With RPBE on rescaled r2SCAN geometries, we obtain for one hydrogen atom introduced into the amorphous TiN structure (ensemble average over cells, no zero-point contribution) (remark: not checked against measurements; a learned potential made the glass) an energy change per atom on dissolving from H2 gas into the most stable site of -0.46 eV.